1. free-standing (101) slab of polar orthorhombic (Pca21) ZrO2 with 8 cation layers, polarization along c, H2O adsorbed on both sides, 5 per side per 37 Å² surface cell: r²SCAN+rVV10 (remark: not checked against measurements; it may have no barrier to the lower form; only metastable) mean distance from OH to its 3 neighboring cations at the surface with positive polarization charge 2.28 angstrom, mean Bader charge on OH bonded to 3 cations at the positive polar face -0.71 e, mean Bader charge of H2O bound to no cations (at the polarization's positive face) -0.03 e, avg. H2O–cation bond length (H2O bound to 1 cation, positive polar face) 2.33 angstrom, average Bader charge q_B of H2O attached to 1 cation on the positively polarised face 0.01 e
2. free-standing (011) slab of polar orthorhombic (Pca21) Hf0.5Zr0.5O2 with 8 cation layers, P_s along c, interleaved Hf and Zr atomic layers, double-sided H2O adsorption, 4 per side per 37 Å² cell: r²SCAN+rVV10 (remark: not checked against measurements) mean distance from OH to its 3 neighboring cations at the surface with positive polarization charge 2.26 angstrom, mean Bader charge on OH bonded to 3 cations at the positive polar face -0.69 e, mean Bader charge of H2O bound to no cations (at the polarization's positive face) -0.01 e, avg. H2O–cation bond length (H2O bound to 1 cation, positive polar face) 2.29 angstrom, average Bader charge q_B of H2O attached to 1 cation on the positively polarised face 0.00 e